1. bare AlN(10-10), F atom (bonded to Al of the surface; the lower in binding energy of 2 such) of reacted MoF6 (split into F4Mo (on Al and N) and 2 × F (on Al)), coverage 1.08 per nm²: r2SCAN+rVV10 (remark: other products may be lower) interatomic distance of the F-Al bond (adsorbate to substrate) 1.66 Å, perpendicular height above the outermost heavy atom of the adsorbate-free substrate 1.7 Å